First-principles data

PBEsol gives NaRbO [P4/nmm, No. 129] (at 1.5 GPa) a ΔV/V of -7.200 %.